First-principles data

Ce1 P2 Pd2 (I4/mmm) | DFT (r2SCAN) | ρλ figure of merit along the worst transport axis 18.8 ×10⁻¹⁶ Ω m² | transport spin polarization -14 %
Br3 Cs2 K5 O2 (I4/mmm) | r2SCAN+rVV10 | valence-band separation Ev1 − Ev2 0.00 eV
Co2 Cu1 F8 Sr1 (Cmmm) | r2SCAN+U | b-axis hole effective mass 2.7 m0 | hole eff. mass (a direction) 40 m0
Nb1 W1 (P4/nmm) | DFT (r2SCAN) | N_4d(EF) of Nb in states/(eV·Nb atom) 0.54 | N_5d(EF) of W in states/(eV·W atom) 0.36
Ge2 La1 Mg6 (P4/mmm) | DFT (r2SCAN) | CIELAB lightness L* 86 | CIE a* 1 | CIELAB b* 0.00 | C* value in CIELAB color space 1
Ga4 La2 Pd1 Rh3 (P-4m2) | DFT (r2SCAN) | elastic constant C11 151 GPa | elastic constant C12 101 GPa | elastic constant C13 109 GPa | elastic constant C33 159 GPa | elastic constant C44 35.0 GPa | elastic constant C66 22.4 GPa
La1 Ni1 Si2 Tc1 (I-4m2) | DFT (r2SCAN) | hyperbolic window width 0.00 eV | average interband dielectric loss factor ε″ over the 800–2500 nm band 24
As2 La4 Sb1 Se1 (P2/m) | r2SCAN+rVV10 | elastic constant C44 55.9 GPa | elastic constant C55 56.4 GPa | elastic constant C66 42.0 GPa | elastic constant C15 -21.9 GPa | elastic constant C25 20.6 GPa | elastic constant C35 -0.3 GPa
Co1 Ga3 Pt4 Y2 (P-4m2) | DFT (r2SCAN) | minimum platinum–gallium bond distance d_min 2.44 Å | minimum cobalt–platinum bond distance d_min 2.53 Å | minimum yttrium–platinum bond distance d_min 3.10 Å
Al5 Ru6 Si1 (Cmmm) | DFT (r2SCAN) | Vzz at the Si nucleus -0.24 ×10²¹ V/m² | silicon electric field gradient (EFG) asymmetry parameter 0.70
Ag1 Nb1 S3 (P-1) | r2SCAN+rVV10 | Vzz at the Ag nucleus 6.71 ×10²¹ V/m² | silver electric field gradient (EFG) asymmetry parameter 0.74 | Vzz at the Nb nucleus 6.43 ×10²¹ V/m² | niobium electric field gradient (EFG) asymmetry parameter 0.76 | magnitude of the Nb quadrupole coupling constant 49.8 MHz | position of the highest-frequency peak in the niobium NQR spectrum 7.89 MHz
Br6 Cd1 Mg1 Tl2 (R-3) | r2SCAN+rVV10 | electron DOS mass mde 0.52 m0 | effective DOS Nc (T = 300 K) 9.3e+18 cm⁻³ | energy separation between the two lowest conduction bands 2.75 eV | valence-band hole effective mass 1.7 m0 | hole DOS effective mass 5.4 m0 | valence band effective density of states Nv at room temperature 3.2e+20 cm⁻³
Rh6 Sb3 Si1 Sr1 (P-6m2) | DFT (r2SCAN) | Fermi-level density of states 0.36 per eV per atom
Co2 F5 (P-1) | r2SCAN+U | net magnetization 0.14 T
Mn1 O3 Sn1 (Pnma) | r2SCAN+U | energy offset ΔE to the next same-spin valence band 0.03 eV
Zr2GaC (R-3m) | DFT (r2SCAN) | mean net atomic charge of Zr from Bader analysis 1.66 e | mean net atomic charge of Ga from Bader analysis -1.14 e | mean net atomic charge of C from Bader analysis -2.18 e
Ce1 Cu2 Li2 S4 (C2/m) | r2SCAN with spin–orbit coupling | spin-orbit-induced spin splitting in the valence band 0.00 meV | spin-splitting parameter α of the valence band 0.00 eV Å | spin-orbit-induced spin splitting in the conduction band 0.00 meV | spin-splitting coefficient αCB 0.00 eV Å
Hf2Pt (I4/mmm) | DFT (r2SCAN) | ρλ figure of merit along the worst transport axis 12.3 ×10⁻¹⁶ Ω m²
Ba1 Ca2 O5 Ru1 (Immm) | DFT (r2SCAN) | magnetic transition temperature from mean-field theory (MFT) 430 K | Weiss constant θ 373 K
ordered Sr0.5Ca0.5Zn2 (Imm2) | DFT (r2SCAN) | magnitude of the Ca quadrupole coupling constant 0.839 MHz | position of the highest-frequency peak in the calcium NQR spectrum 0.179 MHz
Sc12Ni6Pd (Im-3) | DFT (r2SCAN) | electron population outside the atomic regions per formula unit 0.91
α-ZrSi (Pnma) | DFT (r2SCAN) | bulk modulus K 149 GPa
Mn1 Pd14 V1 (P4/mmm) | DFT (r2SCAN) | m(V) -1.65 μB | m(Mn) 4.14 μB
Mg1 Pt1 Rh2 (Imma) | DFT (r2SCAN) | imaginary part of the dielectric constant due to interband transitions at 3 eV 10 | imaginary part of the dielectric constant due to interband transitions at 5 eV 5.8
Co1 O6 Pd1 Rh2 (Cmmm) | r2SCAN+U | real permittivity ε′ at 633 nm 7.4 | imaginary relative permittivity (2nk) at 633 nm 2.9
Sb1 Se3 Te1 (P2_1/m), 121Sb Mössbauer resonance | r2SCAN+rVV10 | Sb isomer shift relative to InSb -5.67 mm/s | nuclear quadrupole coupling constant of antimony 9.87 mm/s | Vzz at the Sb nucleus -22.5 ×10²¹ V/m² | antimony electric field gradient (EFG) asymmetry parameter 0.07
hexagonal SrAl2O4 (P6_3) | DFT (r2SCAN) | electron DOS mass mde 0.43 m0 | effective DOS Nc (T = 300 K) 7.2e+18 cm⁻³ | energy separation between the two lowest conduction bands 2.03 eV | valence-band hole effective mass 4.8 m0 | hole DOS effective mass 4.5 m0 | valence band effective density of states Nv at room temperature 2.4e+20 cm⁻³
Ag8 Au2 Sn1 (C2/m) | DFT (r2SCAN) | N(EF) with SOC 0.27 per eV per atom
Ca1 Cu4 In1 (F-43m) | DFT (r2SCAN) | imaginary part of the dielectric constant due to interband transitions at 0.5 eV 54 | imaginary part of the dielectric constant due to interband transitions at 0.75 eV 7.5 | imaginary part of the dielectric constant due to interband transitions at 1 eV 8.8 | imaginary part of the dielectric constant due to interband transitions at 1.25 eV 12 | imaginary part of the dielectric constant due to interband transitions at 1.5 eV 21 | imaginary part of the dielectric constant due to interband transitions at 2 eV 29
Sc2 Sn1 Y1 (Cmcm) | DFT (r2SCAN) | bulk modulus K 65 GPa
Os4 P12 U1 (Im-3) | DFT (r2SCAN) | Fermi-level density of states 0.040 per eV per atom
Co4 Mn3 Ti1 (Im-3m) | DFT (r2SCAN) | N_3d(EF) of Ti in states/(eV·Ti atom) 0.15 | N_3d(EF) of Mn in states/(eV·Mn atom) 0.49 | N_3d(EF) of Co in states/(eV·Co atom) 0.37